{"compound": "structurally amorphous Ru48Al12C40", "system": "melt-quenched", "method": "DFT-PBEsol", "remark": "some light atoms bonded to each other; a learned potential made the glass", "typical distance from Al to the nearest Al [Å]": 2.94, "typical distance from Al to the nearest C [Å]": 2.22, "typical distance from Al to the nearest Ru [Å]": 2.49, "typical distance from C to the nearest C [Å]": 2.59, "typical distance from C to the nearest Ru [Å]": 1.99, "typical distance from Ru to the nearest Ru [Å]": 2.69}